compound  symmetry  theory  crystallographic density Dx [g/cm^3]  energy relative to competing phases [meV/atom]  cohesive energy [eV atom⁻¹]
lithium manganese fluoride (Li₂MnF₄)  I4/mmm  PBE  3.05  66  4.30